According to r2SCAN+rVV10, SrCaZnSbP in Cmc21 (at 300 K) has an ω at 50% κph accumulation of 39 cm^-1 and an ω at 90% κph accumulation of 126 cm^-1. According to r2SCAN meta-GGA, RuFeTe4 in P2/m (for T = 300 K) has an ω at 50% κph accumulation of 71 cm^-1 and an ω at 90% κph accumulation of 140 cm^-1. According to r2SCAN meta-GGA, CoMnGe in P3m1 (for T = 300 K) has an ω at 50% κph accumulation of 75 cm^-1 and an ω at 90% κph accumulation of 189 cm^-1. According to r2SCAN+rVV10, Mn2TeS6 in C2/m (for T = 600 K) has an ω at 50% κph accumulation of 58 cm^-1 and an ω at 90% κph accumulation of 140 cm^-1. At the r2SCAN+U level, MnBa2TeO6 in Fm-3m (for T = 600 K) shows an ω at 50% κph accumulation of 72 cm^-1 and an ω at 90% κph accumulation of 213 cm^-1. At the r2SCAN meta-GGA level, InSe2O5F in C2221 (for T = 300 K) shows an ω at 50% κph accumulation of 37 cm^-1 and an ω at 90% κph accumulation of 76 cm^-1. According to r2SCAN+rVV10, Th3P4-type Th3As4 (for T = 600 K) has an ω at 50% κph accumulation of 50 cm^-1 and an ω at 90% κph accumulation of 105 cm^-1. At the r2SCAN+U level, FeSn(PO4)2 in P21/m (at 300 K) shows an ω at 50% κph accumulation of 53 cm^-1 and an ω at 90% κph accumulation of 123 cm^-1. According to r2SCAN+U, CoTeO3 in Pnma (for T = 600 K) has an ω at 50% κph accumulation of 58 cm^-1 and an ω at 90% κph accumulation of 270 cm^-1. At the r2SCAN+U level, MnGeTeO6 in P-31c (for T = 600 K) shows an ω at 50% κph accumulation of 83 cm^-1 and an ω at 90% κph accumulation of 254 cm^-1. According to r2SCAN+rVV10, ZrP2Se6 in R3 (for T = 300 K) has an ω at 50% κph accumulation of 31 cm^-1 and an ω at 90% κph accumulation of 82 cm^-1. According to r2SCAN meta-GGA, BiAsO4 in P21/c (at 300 K) has an ω at 50% κph accumulation of 45 cm^-1 and an ω at 90% κph accumulation of 349 cm^-1. At the r2SCAN meta-GGA level, TiZrCuO5 in P212121 (for T = 600 K) shows an ω at 50% κph accumulation of 65 cm^-1 and an ω at 90% κph accumulation of 387 cm^-1. At the r2SCAN+U level, spinel MnO2 (for T = 300 K) shows an ω at 50% κph accumulation of 100 cm^-1 and an ω at 90% κph accumulation of 249 cm^-1. According to r2SCAN meta-GGA, Gd6BiO12 in R-3 (at 600 K) has an ω at 50% κph accumulation of 54 cm^-1 and an ω at 90% κph accumulation of 136 cm^-1. According to r2SCAN meta-GGA, CrMgSe2 in P4/mmm (for T = 600 K) has an ω at 50% κph accumulation of 64 cm^-1 and an ω at 90% κph accumulation of 127 cm^-1.